Computed values

With r2SCAN+SOC, we obtain for cubic ZrIn6 (Fm-3m) a near-Fermi-level density of states (DOS, window half-width ≈ 0.4 eV) of 0.519 states/eV per atom.